First-principles data

* 4H-BaMnO3 (P63/mmc), (20-23) surface: r²SCAN specific surface energy 1.17 J m⁻²
* WNb<sub>2</sub>Ag<sub>2</sub>O<sub>8</sub>F<sub>2</sub> (Aem2, orthorhombic): r2SCAN+rVV10 volume 12.2 Å3/atom
* InAlAs2 (R3m): r²SCAN volume 25.5 Å3/atom
* sodium rhodium silicide NaRhSi (P4/nmm, tetragonal): r2SCAN+rVV10 volume 18.6 Å3/atom
* Zn<sub>2</sub>CaRb<sub>2</sub>Si<sub>2</sub>H<sub>10</sub> (P-1, triclinic), (010) surface: r²SCAN specific surface energy 0.20 J m⁻²
* Ir<sub>4</sub>Cu<sub>2</sub>Ga<sub>9</sub> intermetallic (P31m, trigonal), spin polarisation off: r²SCAN D<sub>calc</sub> 10.79 g/cm^3, atomisation energy per atom 4.50 eV/atom, D(E<sub>F</sub>) 0.256 per eV per atom
* LaAg2Cd8Tl (I41/amd), (100) surface, slab: large: RPBE (remark: relaxed again to a volume 9% larger than its try's) DFT (RPBE) adsorption energy for H* 0.20 eV, RPBE-calculated adsorption energy E<sub>ads</sub> for CO -0.45 eV, RPBE adsorption energy of H relative to that of CO 0.65 eV
* zinc beryllium sulfide Zn<sub>24</sub>Be<sub>3</sub>S<sub>26</sub> (Cm, monoclinic), (010) surface: r²SCAN valence band maximum below the vacuum level 5.59 eV